aluminum monotelluride (AlTe) (R3̄m), initialized in the R3̄m phase by r2SCAN+D3(BJ) -> lowest optical phonon at the zone centre (negative if imaginary) 51.81 cm⁻¹, mean lattice thermal conductivity at 300 K 11.94 W/(m K), lattice thermal conductivity across the c axis at 300 K 17.18 W/(m K), mean lattice thermal conductivity at 300 K with a single isotope of each element 12.88 W/(m K)
ordered In₀.₆Al₀.₄Sb₀.₄As₀.₆ (R3m), uniaxially strained by +1% along [11̄00] by PET-MAD-S 1.6 (machine-learned potential) -> lowest optical phonon at the zone centre (negative if imaginary) 30.24 cm⁻¹
W₂Si₃C₅ (P3m1) by MACE-MPA-0 (machine-learned potential) -> lowest optical phonon at the zone centre (negative if imaginary) 59.40 cm⁻¹
HfNbTa₂Ge₂ (Cmcm), at p = 5 GPa by PBEsol -> lowest optical phonon at the zone centre (negative if imaginary) -50.86 cm⁻¹
TaPt₂SSe₅ (P3m1) by r2SCAN+D3(BJ) -> lowest optical phonon at the zone centre (negative if imaginary) 20.01 cm⁻¹
ScPt₆Cu (P4/mmm) by PBEsol -> lowest optical phonon at the zone centre (negative if imaginary) 81.57 cm⁻¹, resistivity from phonons at 300 K (in the basal plane) 14.10 μΩ cm, resistivity from phonons at 300 K (along c) 16.87 μΩ cm, electron-phonon coupling constant λ 0.386, electrons' mean free path at 300 K 6.051 nm
ordered Ba₀.₅Sr₁.₅MgP₂ (Cm) by r2SCAN -> lowest optical phonon at the zone centre (negative if imaginary) 76.37 cm⁻¹, mean electronic relative permittivity 7.073, long-wavelength refractive index (mean over directions) 2.659
CuAl (Pm3̄m), +2.4% (001) biaxial strain, out-of-plane dimension fixed by LDA -> lowest optical phonon at the zone centre (negative if imaginary) 239.3 cm⁻¹
ordered Hf₀.₅Ti₁.₅MoPt (I4mm), +1.2% equibiaxial strain in (110) by PBEsol -> lowest optical phonon at the zone centre (negative if imaginary) 67.34 cm⁻¹
seifertite (silica) by PBEsol -> lowest optical phonon at the zone centre (negative if imaginary) 342.7 cm⁻¹, mean electronic relative permittivity 3.553, long-wavelength refractive index (mean over directions) 1.885; vs experimental value: SiO2 (amorphous): refractive index 1.458 (fibre core); SiO2 (α-quartz, P3121): electronic permittivity 2.4
MgHfPtZn (F4̄3m), +0.75% equibiaxial strain in (001) by HSE12s -> lowest optical phonon at the zone centre (negative if imaginary) 89.94 cm⁻¹
GeSi₂C₃ (P3m1), keeping the TiSi₂C₃ lattice by r2SCAN -> lowest optical phonon at the zone centre (negative if imaginary) 117.5 cm⁻¹, mean electronic relative permittivity 7.035, long-wavelength refractive index (mean over directions) 2.652, birefringence (extraordinary less ordinary index) 0.070
WSe3 (Pm-3m) by SOGGA11 (remark: doubtful) -> lowest optical phonon at the zone centre (negative if imaginary) -36.31 cm⁻¹
hexagonal zirconium monoxide, uniaxially strained by +1.6% along [11̄00] by optPBE-vdW -> lowest optical phonon at the zone centre (negative if imaginary) 179.4 cm⁻¹
half-Heusler TiIrAs by PBEsol -> lowest optical phonon at the zone centre (negative if imaginary) 204.9 cm⁻¹, birefringence (extraordinary less ordinary index) 0.000
MgAgAs-type TiPtGe, uniaxially strained by +1% along [001] by PBEsol -> lowest optical phonon at the zone centre (negative if imaginary) 197.0 cm⁻¹